First-principles data

Calculations on MoSn2Se2Te4 (P3m1) with vdW-DF-C09 yield a density of states within about 0.2 eV of the Fermi level of 0.438 states/eV per atom.
Calculations on TlSeS (P2_1/c) with PBEsol+D3 yield a calculated smallest direct gap of 1.000 eV.
With SG4, we obtain for Al4SrBaO8 (P-31m) a hole mass (harmonic mean over directions) of 2.202 m_e, a shear modulus (Hill average) of 49.75 GPa, a Young's modulus (Hill average) of 128.3 GPa, an elastic constant C11 of 188.6 GPa and an elastic constant C12 of 90.41 GPa.
Calculations on CaEuFe4Si4 (Cmmm) (-2% biaxial strain in the (010) plane) with SCAN+rVV10 yield a net magnetic moment of 1.14 μB/atom.
Calculations on epsilon-InSe (P-6m2) with MACE-MPA-0+D3(BJ) (machine-learned potential) yield a volume of 30.2 Å³/atom.
Calculations on In2Pd3Co (Cm) with DFT-r2SCAN yield a density of states within about 0.4 eV of the Fermi level of 0.452 states/eV per atom, a spin polarisation near the Fermi level of -21.28 % and a largest spin moment on one atom of 1.823 μB.
Calculations on AlVCl4I2 (C2/m) with CAM-B3LYP yield a calculated band gap of 5.43 eV.
With DFT-PBEsol, we obtain for MgGeAs2 (I-42d) (at 2 GPa) a volume of 23.8 Å³/atom.
Calculations on ScZn2LiO4 (Aem2) with rigid-ion Morse (force field) (remark: doubtful: it relaxed to a cell whose proportions differ from the given one's by over 8%) yield a bulk modulus of 94 GPa.
Calculations on Ca2TiRh3 (R-3m) with PET-OMat-S (machine-learned potential) yield a formation energy of -0.50 eV/atom.
Calculations on Ca2CoPdZn (Imm2) (on the lattice of Ca2IrPdZn) with vdW-DF2 yield a calculated band gap of 0.00 eV.
Calculations on Ni5Co4Cu3 (Pmm2) (P = 5 GPa) with DFT-r2SCAN yield a lattice constant a of 3.412 Å, a lattice constant b of 3.543 Å, a lattice constant c of 10.59 Å, a density of 9.338 g/cm³, a mean distance to the nearest neighbour of 2.442 Å and a shortest distance from Co to its first shell of neighbours of 2.420 Å.
Calculations on C3H3N7O3 (P-1) (+0.8% biaxial strain parallel to (100)) with CAM-B3LYP yield a calculated smallest direct gap of 7.525 eV.
Calculations on FePdCo4 (Pmm2) with DFT-PBEsol yield a Poisson's ratio (Hill average) of 0.312, a longitudinal speed of sound in a polycrystal of 5.990 km/s, a transverse speed of sound in a polycrystal of 3.133 km/s and an elastic Debye temperature of 463.7 K.
Calculations on MoTi2Zr (P4/mmm) with DFT-r2SCAN yield a volume of 18.1 Å³/atom.
With DFT-PBEsol, we obtain for Al2Pu (Cmmm) a largest spin moment on one atom of 4.506 μB.
Calculations on Ba3As2S8 (P-3m1) (-0.75% biaxial strain parallel to (0001)) with mBJ yield a calculated smallest direct gap of 2.115 eV.
With evGW0@r2SCAN, we obtain for SnRb2Se2O8 (R-3m) a calculated smallest direct gap of 5.979 eV.
With DFT-HSE06, we obtain for zinc aluminate spinel (Fd-3m) (-0.5% axial strain in the [110] direction) a calculated band gap of 5.95 eV.
With HSE06+D3, we obtain for InTlCl6 (C2) (-1.2% biaxial strain parallel to (001)) a calculated band gap of 3.84 eV.
With HLE17, we obtain for ZnSr2O2Cl2 (C2/m) a hole mass (harmonic mean over directions) of 2.935 m_e.
With DFT-r2SCAN, we obtain for Zn6MgS6Se (R3m) a volume of 20.4 Å³/atom.
With DFT-r2SCAN, we obtain for indium monotelluride-II (+2% [110] uniaxial strain, lateral dimensions fixed) a reflectance at 589 nm of 46.53 %, a refractive index at 589 nm of 4.456, an extinction coefficient at 589 nm of 1.888, a refractive index at 193 nm of 1.291 and an extinction coefficient at 193 nm of 1.435.
Calculations on C6H4BBrO2 (C2/c) (-0.75% biaxial strain parallel to (001)) with DD-r2SCANH yield a calculated band gap of 6.44 eV.